Computed values

Task: estimate the GGA-PBEsol result for Ni4AuCuSn2 in Amm2.
Answer: atomic volume 13.6 Å3/atom

Q: What does GGA-PBE give for Mg4SiGe in P4/mmm, #123 (+3% [100] uniaxial strain, lateral dimensions fixed)?
A: The average nearest-neighbor distance ⟨dNN⟩ is 2.769 Å, the shortest Ge–neighbor distance in the first coordination shell is 2.774 Å and the maximum first-shell Ge–neighbour separation r_max is 2.822 Å.

Q: What does MACE-MPA-0+D3(BJ) (machine-learned potential) give for Mg3CdZn2S6 in P3m1, #156?
A: The elastic stiffness c44 is 14.80 GPa, the Poisson's ratio (Hill) is 0.364, the vL (polycrystal) is 5.299 km/s, the transverse elastic wave velocity in the polycrystal is 2.447 km/s and the Debye temperature from elastic constants is 293.5 K.

Task: estimate the HSE06@PBE result for InAl3P2As2 in Pmm2, #25.
Answer: theoretical minimum direct band gap 2.018 eV

Task: estimate the PBE+D4 result for Na3PAs2Br2 in Fmm2, #42 (remark: doubtful: it includes the strain energy of another functional's geometry).
Answer: formation energy -0.63 eV/atom

Task: estimate the r²SCAN result for GeSnO4 in Cmmm, #65.
Answer: theoretical band gap 1.65 eV

Q: What does GGA-PBEsol give for SiGe3O8 in C2, #5 (+3% [100] uniaxial strain, lateral dimensions fixed)?
A: The average nearest-neighbor distance ⟨dNN⟩ is 1.699 Å, the shortest O–neighbor distance in the first coordination shell is 1.628 Å and the maximum first-shell O–neighbour separation r_max is 1.758 Å.

Q: What does r²SCAN+D3(BJ) give for CdSnO2 in P4mm, #99 (at p = 3 GPa)?
A: The atomic volume is 15.6 Å3/atom.

Task: estimate the GGA-PBE result for ZnSiN2 in R-3m, #166.
Answer: theoretical minimum direct band gap 2.705 eV

Task: estimate the SevenNet-0 (machine-learned potential) result for NbRuCoAl in P4mm, #99 (ε_biax = -0.8% in the (001) plane) (remark: doubtful: it relaxed to a cell whose proportions differ from the given one's by over 8%).
Answer: atomic volume 13.8 Å3/atom

Q: What does PET-OMAD-S (machine-learned potential) give for LuSiGeNbO8 in I-4m2, #119 (at p = 8 GPa)?
A: The atomic volume is 10.9 Å3/atom.

Q: What does SevenNet-0 (machine-learned potential) give for Hf3TiO8 in Pmmm, #47?
A: The E − E(Immm ordering) is 8.291 meV per atom.

Task: estimate the SevenNet-0 (machine-learned potential) result for TaMo3C4 in Pm-3m.
Answer: vL (polycrystal) 6.105 km/s, transverse elastic wave velocity in the polycrystal 2.236 km/s and Debye temperature from elastic constants 342.9 K

Q: What does PW91 give for an ultrathin sheet of Sn3GeS8?
A: The theoretical band gap is 1.18 eV.

Task: estimate the PET-MAD-S 1.6 (machine-learned potential) result for Mg3Cd3SeTe5 in P3m1 (+1.2% biaxial strain in the (10-10) plane).
Answer: strain energy per atom 1.734 meV per atom and average in-plane normal stress (+ tensile, − compressive) 0.680 GPa

Q: What does HSE06@PBE give for LaYAl2O6 in P4/mmm?
A: The theoretical minimum direct band gap is 5.343 eV.

Q: What does LDA give for VWO5 in I4mm, #107 (remark: doubtful: it includes the strain energy of another functional's geometry)?
A: The formation energy is -2.36 eV/atom.

Task: estimate the GGA-PBE result for orthorhombic CuSe (+0.75% uniaxial deformation along [001]).
Answer: density of states within about 0.4 eV of the Fermi energy 0.379 states/eV per atom, strain energy per atom 0.309 meV per atom and axial stress under uniaxial loading (tensile positive) 0.743 GPa

Task: estimate the PBE+U result for BiFeVO5 in P-1, #2.
Answer: formation energy -2.01 eV/atom

Q: What does rSCAN give for AlSn in P3m1, #156 (remark: doubtful)?
A: The average band velocity magnitude at EF is 9.915 10⁵ m/s.

Task: estimate the r²SCAN result for In6GaP5As2 in I4mm, #107 (ε_biax = +1.6% in the (001) plane).
Answer: strain energy per atom 3.353 meV per atom and average in-plane normal stress (+ tensile, − compressive) 1.676 GPa

Task: estimate the SevenNet-l3i5 (machine-learned potential) result for In2AsSb in P3m1, #156 (ε_biax = +1% in the (0001) plane).
Answer: atomic volume 33.4 Å3/atom

Q: What does r²SCAN give for BaSr2Ti3O9 in P-3m1, #164 (ε_biax = +1.5% in the (0001) plane) (remark: doubtful: the result may have an error that comes from the set-up or the analysis)?
A: The mh* (harmonic average over directions) is 1.254 m_0.

Task: estimate the LDA result for SnGeGaSb3Te8 in Pm, #6 (+1.2% uniaxial deformation along [010]).
Answer: theoretical band gap 0.00 eV